{"formula": "gas-phase reaction In(NHMe)3 → InH(NHMe)2 + HN=CH2", "xc": "transition-state theory on ωB97M-V//PBE0-D3(BJ)", "remark": "not checked against measurements", "log10 of the high-pressure rate constant in s⁻¹ (200 °C)": -5.8, "log10 of the high-pressure rate constant in s⁻¹ (300 °C)": -2.5, "log10 of the high-pressure rate constant in s⁻¹ (400 °C)": -0.1}
{"formula": "gas-phase reaction TaCl4(NMe2) → TaHCl4 + MeN=CH2", "xc": "transition-state theory on ωB97M(2)//PBE0-D3(BJ)", "remark": "not checked against measurements; the saddle lies below the separated products", "log10 of the high-pressure rate constant in s⁻¹ (200 °C)": -7.5, "log10 of the high-pressure rate constant in s⁻¹ (300 °C)": -3.9, "log10 of the high-pressure rate constant in s⁻¹ (400 °C)": -1.4}
{"formula": "gas-phase reaction Ga(nPr)Cl2 → GaHCl2 + propene", "xc": "transition-state theory on PBE0-D3(BJ)", "remark": "not checked against measurements", "log10 of the high-pressure rate constant in s⁻¹ (200 °C)": -6.9, "log10 of the high-pressure rate constant in s⁻¹ (300 °C)": -3.4, "log10 of the high-pressure rate constant in s⁻¹ (400 °C)": -1.0}
{"formula": "gas-phase reaction GeMe3(NHMe) → GeHMe3 + HN=CH2", "xc": "transition-state theory on ωB97M(2)//PBE0-D3(BJ)", "remark": "not checked against measurements", "log10 of the high-pressure rate constant in s⁻¹ (200 °C)": -23.3, "log10 of the high-pressure rate constant in s⁻¹ (300 °C)": -17.0, "log10 of the high-pressure rate constant in s⁻¹ (400 °C)": -12.5}
{"formula": "gas-phase reaction Si(NEt2)4 → SiH(NEt2)3 + EtN=CHMe", "xc": "transition-state theory on r²SCAN-D4//PBE0-D3(BJ)", "remark": "not checked against measurements", "log10 of the high-pressure rate constant in s⁻¹ (200 °C)": -20.9, "log10 of the high-pressure rate constant in s⁻¹ (300 °C)": -14.9, "log10 of the high-pressure rate constant in s⁻¹ (400 °C)": -10.6}
{"formula": "gas-phase reaction Ge(vinyl)4 → GeH(vinyl)3 + C2H2", "xc": "transition-state theory on r²SCAN-D4//PBE0-D3(BJ)", "remark": "not checked against measurements; a lower saddle may have been missed", "log10 of the high-pressure rate constant in s⁻¹ (200 °C)": -23.9, "log10 of the high-pressure rate constant in s⁻¹ (300 °C)": -17.3, "log10 of the high-pressure rate constant in s⁻¹ (400 °C)": -12.7}
{"formula": "gas-phase reaction InH2Br → InH + HBr", "xc": "transition-state theory on ωB97M(2)//PBE0-D3(BJ)", "remark": "not checked against measurements", "log10 of the high-pressure rate constant in s⁻¹ (200 °C)": -7.5, "log10 of the high-pressure rate constant in s⁻¹ (300 °C)": -3.8, "log10 of the high-pressure rate constant in s⁻¹ (400 °C)": -1.2}
{"formula": "gas-phase reaction Sr(OtBu)2 → Sr(OH)(OtBu) + Me2C=CH2", "xc": "transition-state theory on ωB97M(2)//PBE0-D3(BJ)", "remark": "not checked against measurements", "log10 of the high-pressure rate constant in s⁻¹ (200 °C)": -15.7, "log10 of the high-pressure rate constant in s⁻¹ (300 °C)": -10.7, "log10 of the high-pressure rate constant in s⁻¹ (400 °C)": -7.1}
{"formula": "gas-phase reaction TeH(OtBu) → TeH(OH) + Me2C=CH2", "xc": "transition-state theory on r²SCAN-D4//PBE0-D3(BJ)", "remark": "not checked against measurements", "log10 of the high-pressure rate constant in s⁻¹ (200 °C)": -7.1, "log10 of the high-pressure rate constant in s⁻¹ (300 °C)": -3.4, "log10 of the high-pressure rate constant in s⁻¹ (400 °C)": -0.8}
{"formula": "gas-phase reaction Sn(nPr)Cl3 → SnHCl3 + propene", "xc": "transition-state theory on ωB97M(2)//PBE0-D3(BJ)", "remark": "not checked against measurements", "log10 of the high-pressure rate constant in s⁻¹ (200 °C)": -19.7, "log10 of the high-pressure rate constant in s⁻¹ (300 °C)": -13.9, "log10 of the high-pressure rate constant in s⁻¹ (400 °C)": -9.8}
{"formula": "gas-phase reaction TaF4(NiPr2) → TaF4(NHiPr) + propene", "xc": "transition-state theory on ωB97M(2)//PBE0-D3(BJ)", "remark": "not checked against measurements", "log10 of the high-pressure rate constant in s⁻¹ (200 °C)": -13.4, "log10 of the high-pressure rate constant in s⁻¹ (300 °C)": -8.6, "log10 of the high-pressure rate constant in s⁻¹ (400 °C)": -5.3}
{"formula": "gas-phase reaction InCl2(NHEt) → InHCl2 + HN=CHMe", "xc": "transition-state theory on ωB97M(2)//PBE0-D3(BJ)", "remark": "not checked against measurements", "log10 of the high-pressure rate constant in s⁻¹ (200 °C)": -3.9, "log10 of the high-pressure rate constant in s⁻¹ (300 °C)": -0.9, "log10 of the high-pressure rate constant in s⁻¹ (400 °C)": 1.2}
{"formula": "gas-phase reaction SiCl3(NEt2) → SiHCl3 + EtN=CHMe", "xc": "transition-state theory on r²SCAN-D4//PBE0-D3(BJ)", "remark": "not checked against measurements", "log10 of the high-pressure rate constant in s⁻¹ (200 °C)": -16.5, "log10 of the high-pressure rate constant in s⁻¹ (300 °C)": -11.3, "log10 of the high-pressure rate constant in s⁻¹ (400 °C)": -7.6}
{"formula": "gas-phase reaction In(OEt) → In(OH) + C2H4", "xc": "transition-state theory on PBE0-D3(BJ)", "remark": "not checked against measurements", "log10 of the high-pressure rate constant in s⁻¹ (200 °C)": -14.4, "log10 of the high-pressure rate constant in s⁻¹ (300 °C)": -9.4, "log10 of the high-pressure rate constant in s⁻¹ (400 °C)": -6.0}
{"formula": "gas-phase reaction Ti(vinyl)Cl3 → TiHCl3 + C2H2", "xc": "transition-state theory on ωB97M(2)//ωB97M-V", "remark": "not checked against measurements; the saddle lies below the separated products", "log10 of the high-pressure rate constant in s⁻¹ (200 °C)": -6.9, "log10 of the high-pressure rate constant in s⁻¹ (300 °C)": -3.4, "log10 of the high-pressure rate constant in s⁻¹ (400 °C)": -0.9}
{"formula": "gas-phase reaction Ag(OEt) → AgH + MeCHO", "xc": "transition-state theory on PBE0-D3(BJ)", "remark": "not checked against measurements", "log10 of the high-pressure rate constant in s⁻¹ (200 °C)": 1.2, "log10 of the high-pressure rate constant in s⁻¹ (300 °C)": 3.4, "log10 of the high-pressure rate constant in s⁻¹ (400 °C)": 4.9}